r²SCAN+rVV10 predicts that the (0001) surface of NaPt3In5Ga (space group P-3m1) has a vacuum work function of 2.5 eV.
hybrid DFT (HSE06) predicts that La3NbO7 (space group Cmcm) has a net magnetic moment μ of 0.0 Bohr magnetons per atom.